Calculated properties

compound  symmetry  method  remark  total magnetic moment per atom [μB per atom]
SrNi2Ge  P63/mmc  r2SCAN meta-GGA  -  0.0
Fe4Ni5  I4/mmm  r2SCAN meta-GGA  -  1.6
CuMnGaSe3  I-42d  r²SCAN+rVV10  -  0.0
Zr6PtSb2  P-62m  r2SCAN meta-GGA  -  0.0
Sc7Pt2Te2  Imm2  r²SCAN+rVV10  the magnetic order is undecided  0.1
Y6Ir5  I4/mmm  r2SCAN meta-GGA  -  0.0
Cd2Ge2Sb3N  C2  DFT (PBEsol)  -  0.0
Ag2MgSnS4  P-42m  r2SCAN meta-GGA  -  0.0
Cs4InI5  P4  r²SCAN+rVV10  -  0.0
Nb4Co4Si7  I4/mmm  r2SCAN meta-GGA  -  0.0
CsTlSe2  C2/c  r2SCAN meta-GGA  -  0.0
K6Co2O5  P42/mnm  r²SCAN+rVV10  -  0.0